DFT results

r2SCAN gives a film of crystalline WAlN₂ on ZrO₂, interfacial oxygen 7 nm⁻² (remark: a learned potential made the glass) a vacuum work function of the electrode cleaved from the insulator of 6.083 eV.
r2SCAN gives a film of Ta₃Zr on Al₂O₃ (remark: a learned potential made the glass) a vacuum work function of the electrode cleaved from the insulator of 3.510 eV and an unrelaxed work of separation of 3.335 J/m2.
r2SCAN gives a film of crystalline Hf₃AlN₄ on ZrO₂, interfacial oxygen 2 nm⁻² (remark: a learned potential made the glass) a vacuum work function of the electrode cleaved from the insulator of 4.780 eV and an unrelaxed work of separation of 4.855 J/m2.
r2SCAN predicts that a film of crystalline AgHf on Al₂O₃ (remark: a learned potential made the glass) has a vacuum work function of the electrode cleaved from the insulator of 3.828 eV and an unrelaxed work of separation of 2.689 J/m2.
r2SCAN predicts that a film of crystalline HfN on HfSiO₄, interfacial oxygen 2 nm⁻² (remark: a learned potential made the glass) has a vacuum work function of the electrode cleaved from the insulator of 4.663 eV and an unrelaxed work of separation of 3.539 J/m2.
r2SCAN gives a film of crystalline Mo₃VC₄ on Al₂O₃, interfacial oxygen 2 nm⁻² (remark: a learned potential made the glass) a vacuum work function of the electrode cleaved from the insulator of 4.930 eV and an unrelaxed work of separation of 2.354 J/m2.
r2SCAN gives largely disordered Cd3Pb on amorphous ZrO2 (remark: a learned potential made the glass) a vacuum work function of the electrode cleaved from the insulator of 3.893 eV and an unrelaxed work of separation of 0.414 J/m2.
r2SCAN predicts that La on amorphous HfSiO4 (remark: a learned potential made the glass) has a vacuum work function of the electrode cleaved from the insulator of 2.680 eV.
r2SCAN predicts that Mo on amorphous ZrO2 (remark: a learned potential made the glass) has a vacuum work function of the electrode cleaved from the insulator of 4.094 eV and an unrelaxed work of separation of 2.835 J/m2.
r2SCAN gives a film of crystalline Mo₃ScN₄ on HfO₂, interfacial oxygen 2 nm⁻² (remark: a learned potential made the glass) a vacuum work function of the electrode cleaved from the insulator of 4.631 eV and an unrelaxed work of separation of 3.299 J/m2.
r2SCAN gives a film of crystalline TaWC₂ on HfO₂ (remark: a learned potential made the glass) a vacuum work function of the electrode cleaved from the insulator of 3.870 eV and an unrelaxed work of separation of 1.913 J/m2.
r2SCAN gives a film of crystalline NbZrN₂ on HfO₂, interfacial oxygen 4.5 nm⁻² (remark: a learned potential made the glass) a vacuum work function of the electrode cleaved from the insulator of 5.650 eV.
r2SCAN predicts that a film of crystalline Nb₃Ta on Al₂O₃, interfacial oxygen 4.5 nm⁻² (remark: a learned potential made the glass) has a vacuum work function of the electrode cleaved from the insulator of 4.566 eV and an unrelaxed work of separation of 2.006 J/m2.
r2SCAN gives a film of largely disordered AlHf on ZrO₂ (remark: a learned potential made the glass) a vacuum work function of the electrode cleaved from the insulator of 3.761 eV and an unrelaxed work of separation of 3.699 J/m2.
r2SCAN gives a film of crystalline W₃HfC₄ on HfSiO₄, interfacial oxygen 2 nm⁻² (remark: a learned potential made the glass) a vacuum work function of the electrode cleaved from the insulator of 5.493 eV and an unrelaxed work of separation of 2.386 J/m2.
r2SCAN gives a film of Pd₃Sn on HfO₂ (remark: a learned potential made the glass) a vacuum work function of the electrode cleaved from the insulator of 4.602 eV and an unrelaxed work of separation of 0.848 J/m2.
r2SCAN gives crystalline Zr3MoC4 on amorphous ZrO2 with 4.5 O/nm² between them (remark: a learned potential made the glass) a vacuum work function of the electrode cleaved from the insulator of 4.910 eV.
r2SCAN predicts that a film of largely disordered CaW on Al₂O₃, interfacial oxygen 7 nm⁻² (remark: a learned potential made the glass) has a vacuum work function of the electrode cleaved from the insulator of 2.785 eV.
r2SCAN predicts that crystalline Tc on amorphous ZrO2 with 2 O/nm² between them (remark: a learned potential made the glass) has a vacuum work function of the electrode cleaved from the insulator of 5.132 eV and an unrelaxed work of separation of 2.608 J/m2.
r2SCAN predicts that a film of crystalline NbPt on Al₂O₃, interfacial oxygen 4.5 nm⁻² (remark: a learned potential made the glass) has a vacuum work function of the electrode cleaved from the insulator of 5.139 eV and an unrelaxed work of separation of 2.989 J/m2.
r2SCAN gives crystalline Ti3Hf on amorphous Al2O3 with 7 O/nm² between them (remark: a learned potential made the glass) a vacuum work function of the electrode cleaved from the insulator of 3.806 eV and an unrelaxed work of separation of 2.397 J/m2.
r2SCAN gives a film of CrW on ZrO₂ (remark: a learned potential made the glass) a vacuum work function of the electrode cleaved from the insulator of 4.277 eV and an unrelaxed work of separation of 3.159 J/m2.
r2SCAN gives a film of crystalline HfMoC₂ on ZrO₂ (remark: a learned potential made the glass) a vacuum work function of the electrode cleaved from the insulator of 3.425 eV and an unrelaxed work of separation of 2.159 J/m2.